Task: estimate the DFT-r2SCAN result for the (101) dimanganese boride surface (No. 140) (8.0-Å-thick slab) (remark: doubtful: it includes the strain energy of another functional's geometry).
Answer: specific surface energy 3.77 J m⁻²

Q: What does PET-OMat-S (machine-learned potential) give for the (101) MnFe surface (No. 123) (7.9-Å-thick slab)?
A: The specific surface energy is 2.51 J m⁻².

Q: What does MACE-MPA-0 (machine-learned potential) give for the (001) IrGe surface (No. 62) (12.5-Å-thick slab)?
A: The specific surface energy is 1.33 J m⁻².

Task: estimate the PET-OMat-S (machine-learned potential) result for the (001) orthorhombic barium cerate surface (No. 62) (6.2-Å-thick slab).
Answer: specific surface energy 0.74 J m⁻²

Task: estimate the WC result for the (100) surface of CuAlH4 (Cmmm) (11.8 Å film) (remark: doubtful: it includes the strain energy of another functional's geometry).
Answer: specific surface energy 1.02 J m⁻²

Q: What does PET-OMat-S (machine-learned potential) give for the (100) PtNi3 surface (No. 12) (12.7-Å-thick slab)?
A: The specific surface energy is 1.85 J m⁻².

Q: What does SevenNet-0 (machine-learned potential) give for the (11-20) HfTaC2 surface (No. 166) (9.5-Å-thick slab)?
A: The specific surface energy is 2.90 J m⁻².

Q: What does DFT-PBE give for the (110) surface of L10 MnGa (P4/mmm) (11.5 Å film)?
A: The specific surface energy is 1.41 J m⁻².

Q: What does SevenNet-l3i5 (machine-learned potential) give for the (010) PdNiSi2 surface (No. 31) (10.7-Å-thick slab)?
A: The specific surface energy is 1.27 J m⁻².

Q: What does DFT-PBE give for the (100) NbW2 surface (No. 139) (8.0-Å-thick slab)?
A: The specific surface energy is 3.56 J m⁻².

Q: What does PBE+D4 give for the (010) CuGaAsCl surface (No. 9) (7.9-Å-thick slab) (remark: doubtful: it includes the strain energy of another functional's geometry)?
A: The specific surface energy is 0.37 J m⁻².

Q: What does DFT (LDA) give for the (111) LuIn3 surface (No. 221) (5.2-Å-thick slab)?
A: The specific surface energy is 0.96 J m⁻².

Task: estimate the DFT-PBE result for the (001) surface of B20 CoGe (P213) (7.0 Å film).
Answer: specific surface energy 1.27 J m⁻²

Task: estimate the PET-OMAD-S (machine-learned potential) result for the (100) ferroelectric orthorhombic zirconia surface (10.6-Å-thick slab) (remark: doubtful).
Answer: specific surface energy 1.35 J m⁻²
In the lab, ZrO2 (monoclinic, P21/c) shows a mean surface energy of 3.4 J/m² (surface enthalpy, anhydrous surface, averaged over facets, calorimetry on nanoparticles).

Q: What does DFT (LDA) give for the (100) Ti2SiGe3 surface (No. 5) (6.5-Å-thick slab)?
A: The specific surface energy is 1.82 J m⁻².

Q: What does PBE+D3 give for the (010) K2CuAs surface (No. 63) (11.4-Å-thick slab) (remark: doubtful: it includes the strain energy of another functional's geometry)?
A: The specific surface energy is 0.91 J m⁻².